compound & space group & case & method & remark & result \\
\hline
CrRuCl$_6$ & R3 & - & rev-vdW-DF2 & - & crystallographic density D$_x$ 3.529 g/cm3; nearest-neighbor distance averaged over all atoms 2.344 angstrom; unit-cell parameter a 5.927 angstrom; length of lattice vector c 16.97 angstrom; ⟨d⟩ from the Ru site to its 6 NNs 2.361 angstrom \\
CaCdAsI & Pmm2 & - & PBE+D4 & - & mean atomic volume 37.8 Å^3/atom \\
VFeP2S6 & C2 & +2% biaxial strain in the (001) plane & HSE06 & - & net magnetic moment μ 0.10 μB per atom \\
Ru$_3$AuAlB$_7$ & Pm & - & PBE & doubtful: it includes the strain energy of another functional's geometry & ΔE$_f$ -0.02 eV/atom \\
CdGeNSb & P3m1 & - & PBE & - & lowest zone-centre optic mode frequency (negative when imaginary) 57.15 cm^-1 \\
tin(II) sulfide & - & free-standing 2D crystal, +0.75% biaxial strain in its plane & HSE03 & - & electron affinity χ 2.96 eV \\
HZO & P$\bar{4}$m2 & -0.75% biaxial strain in the (001) plane & LDA & without LO-TO splitting & highest phonon wavenumber at q = 0 (without LO–TO splitting) 683 cm^-1 \\
TiMo$_6$ & Fmmm & -2.4% biaxial strain in the (010) plane, other dimensions held & PBEsol & doubtful & strain-induced change in total energy 34.55 meV per atom \\
Ba$_2$ZrSnO$_6$ & P4/mmm & at 8 GPa, started as Amm2 & PBEsol & - & mean atomic volume 13.7 Å^3/atom \\
sodium perrhenate & I4$_1$/a & - & PET-MAD-S 1.6 (machine-learned potential) & - & mean atomic volume 13.7 Å^3/atom \\
Ga$_3$Al$_4$P$_4$As$_3$ & R3m & - & MACE-MPA-0 (machine-learned potential) & - & C$_{44}$ 35.60 GPa; Voigt-Reuss-Hill Poisson ratio ν$_{VRH}$ 0.294; hardness (Vickers, empirical estimate) 6.117 GPa; isotropic aggregate V$_P$ 6.204 km s⁻¹; aggregate shear-wave velocity V$_S$ 3.350 km s⁻¹; θ$_D$ from the mean sound velocity 398.0 K \\
La$_2$NiZnAs$_4$ & P$\bar{4}$m2 & at 4 GPa & PET-OMat-S (machine-learned potential) & - & mean atomic volume 20.1 Å^3/atom \\